When Os_Zr in monoclinic zirconia (total spin moment of 1 μB in the +3 charge state and 2 μB in the +2 charge state) is calculated with HSE06 (remark: the host itself traps this carrier about as well), the (+3/+2) CTL above the VBM is 0.68 eV and the (+3/+2) CTL below the CBM is 4.61 eV.
When Cu on Mo's site in free-standing monolayer 2H-MoS2 is calculated with rev-vdW-DF2 (remark: such values missed their lab check), the (-1/-2) CTL above the VBM is 2.07 eV, the (-1/-2) CTL below the CBM is -0.35 eV and the ε(-1/-2) vs. vacuum is -4.09 eV.
We ran r²SCAN on Al on Hf's site next to N on O's site in HfO2 in Pca21 (in its lowest form at each charge) (remark: not checked against measurements) and found that its (+1/-1) CTL above the VBM is 1.52 eV, its pressure coefficient of the (+1/-1) transition level relative to the valence band maximum is -7 meV/GPa and its rate of change with pressure of EC − ET for the (+1/-1) level is 18 meV/GPa.
When the O_C–V_Si pair in 4H-silicon carbide (on a hexagonal C lattice site and a quasi-cubic Si lattice site, total spin moment 1 μB in the -1 charge state and 0 μB in the -2 charge state) is calculated with HISS (remark: this method missed its lab check), the (-1/-2) CTL above the VBM is 2.70 eV and the (-1/-2) CTL below the CBM is 0.98 eV.
When S_O in free-standing monolayer SnO is calculated with dielectric-dependent range-separated hybrid r2SCAN (remark: the defect holds the carrier little better than the perfect sheet does; the same atoms are lower as another defect; such values missed their lab check), the (+2/+1) CTL above the VBM is 0.35 eV, the (+2/+1) CTL below the CBM is 5.27 eV and the ε(+2/+1) vs. vacuum is -6.70 eV.
When one additional La atom in an amorphous SiOₓ network with x = 1.5 (averaged over cells with only the lowest-energy site of each counted) is calculated with HSE06 on r2SCAN geometries (remark: not checked against measurements; the glass is a bond-switching model), the (+3/+1) CTL above the VBM is 0.76 eV and the (+1/0) CTL above the VBM is 2.79 eV.
We ran r2SCAN with HSE06 band edges on As_i in HZO (HfZrO4) in P2_1 (atomically ordered alloy) (remark: a lower state may be missing; an unsure finite-size correction; the host's gap may be too narrow) and found that its (+5/+3) CTL above the VBM is 2.09 eV and its (+5/+3) CTL below the CBM is 3.62 eV.
We ran HSE06 on W on S's site beside a vacancy of S across the layer in free-standing monolayer 2H-WS2 (remark: such values missed their lab check) and found that its (0/-1) CTL above the VBM is 2.03 eV, its (0/-1) CTL below the CBM is 0.33 eV and its ε(0/-1) vs. vacuum is -4.08 eV.